Computed values

Crystal  Space group  Case  Functional  Remark  Result
baddeleyite-type HfO₂  -  nitrogen replacing oxygen next to titanium replacing hafnium, charge +3, on the O site with 3 Hf at 2.04 to 2.14 Å, atom: Ti with 6 O at 1.91 to 2.51 Å and 1 N at 1.99 Å, part of the defect  HSE06 ΔSCF on r2SCAN geometries  such values missed their lab check, which had only other elements  Ti 2p core-level shift with respect to Ti_Hf in the 0 charge state 0.04 eV
gaseous W(CO)5(PMe3)⁺  -  doublet, cation of: pentacarbonyl(trimethylphosphine)tungsten  ωB97X-D3(BJ)  -  largest angle subtended at W by C and P 174 °
vertical heterostructure of one GaSe monolayer on one polar α-In₂Se₃-type In₂Te₃ monolayer  -  2×2/√3×√3 interface, twist θ = 30°, polar sheet strained to commensurability, its P toward GaSe, contact on its CN = 4 side  optB86b-vdW  not checked against measurements; sensitive to the choice of valence shells  interlayer E_bind 15.03 meV/Å^2; d_int (distance between the layers' facing atomic planes) 3.560 angstrom
Re  P6₃/mmc  potassium diffusing by the vacancy mechanism, substituting for Re, as a complex with a vacant Re site  DFT (r2SCAN)  this method missed its lab check on differences between solutes; may not be converged with the cell's size  intrinsic diffusion activation energy (equilibrium vacancies) 3.68 eV; Q at fixed vacancy concentration 0.42 eV
oxidative addition step Rh(acac)(CO) (g) + HF (g) → RhH(acac)F(CO) (g)  -  acac: acetylacetonate  r2SCAN-D4//ωB97X-D3(BJ)  the same calculation in ωB97M-V missed its lab check on activation energies  activation enthalpy at 298 K relative to the separated reactants on the singlet surface -19.8 kJ/mol
rutile SnO2  P42/mnm  Au on Sn's site, in its lowest form at each charge  DFT (r2SCAN)  not checked against measurements  minimum eigenvalue of the elastic dipole tensor P(q = +1), electron chemical potential at the VBM (positive for a defect that expands the host) -6.7 eV; intermediate principal component of the defect elastic dipole in charge state +1, Fermi energy at the valence-band maximum, positive for a defect that expands the host -2.1 eV; largest elastic dipole eigenvalue at charge +1, Fermi energy at the valence-band maximum (positive if the lattice expands) -2.1 eV
α-cristobalite SiO₂(101) surface with 4.9 single silanol groups per nm²  -  band of the symmetric C-H stretch of CH3 bonded to Si (3 modes per cell) at the reacting site before the step O-SiMe3* + MgCp2 → O-Mg(C5H5)* + Si(C5H5)Me3 (earlier: SiMe3(NMe2) binds at O-H and loses NMe2 as HNMe2), 1.6 nm² supercell  r2SCAN+rVV10  such values missed their lab check in r2SCAN+rVV10  intensity-weighted centroid of the harmonic frequencies 3008 1/cm; band position with Morse anharmonic correction 2882 1/cm; harmonic frequency of the deuterated isotopologue (D replacing H) 2162 1/cm
reconstructed hydroxylated tetragonal SrTiO₃(001) with SrO termination, μ2-OH bridging two Sr plus lattice OH, after adsorption of 1.7 HCl/nm²  -  reaction HCl(g) → HCl(surface, split or whole), surface unit cell of 1.21 nm²  (RPA+rSE)@PBEsol//r2SCAN+rVV10  not checked against measurements; a rebuilt layer, which a real surface needn't reach; rSE may overbind here  ΔEr averaged over coverage from 0 to this value -1.89 eV
La₂O₃(0001) (hexagonal, hydroxylated, 10.0 OH/nm²)  -  band of the antisymmetric La-O stretch of O bonded to three La and Mo (mixed with the bend of OH bonded to three La; skeletal bend at Mo bonded to Cl and four O; one mode per cell) at the reacting site after the step O-H* + MoO2Cl2 → O-MoO2Cl* + HCl, 1.2 nm² supercell  r2SCAN+rVV10  such values missed their lab check in r2SCAN+rVV10; one of several forms of this termination; the product may have lower forms; less sure, as it couples to atoms that were held  ν̃_harm 456 1/cm
the gas-phase protolysis Ti(CH3)Cl3 + (CH3)3CNH2 → Ti((CH3)3CNH)Cl3 + CH4  -  -  r2SCAN-D4//ωB97X-D3(BJ)  the same calculation in ωB97M-V missed its lab check on activation energies  activation enthalpy at 298 K relative to the separated reactants on the singlet surface 47.7 kJ/mol
reaction Ru(tmm)(CO)3* → Ru(CO)3* + tmm* on Ru(10-15) precovered with 8.9 CO per nm²  -  1.69 nm² cell, tmm: trimethylenemethane  harmonic transition-state theory on optB88-vdW//rev-vdW-DF2  the same calculation in rev-vdW-DF2 missed its lab check on clean surfaces' barriers; an adsorbed state may be short-lived; the saddle has no imaginary mode on a rigid slab; may be too fast, as any rise to the separated fragments isn't counted  200 °C forward rate constant, log10(k/s⁻¹) 6.1; 300 °C forward rate constant, log10(k/s⁻¹) 7.4; 400 °C forward rate constant, log10(k/s⁻¹) 8.3
am-InGaZnO₄  -  O atom (bonded to 3 In and 1 Zn; 3.48 Å from the defect) at interstitial H (charge +1; as a hydroxyl; nearest metals Zn at 2.6 Å, In at 2.6 Å, Ga at 2.6 Å, In at 2.7 Å and Zn at 2.8 Å)  DFT (r2SCAN)  not checked against measurements; a learned potential made the glass; includes a lasting rearrangement of the glass; without the cell's charged background, about 0.2 eV higher per unit of positive charge; with the core hole its sign may differ  initial-state O 1s binding energy relative to the average for oxygen in the defect-free film -0.38 eV; defect-induced initial-state shift in the O 1s binding energy of the same atom -0.21 eV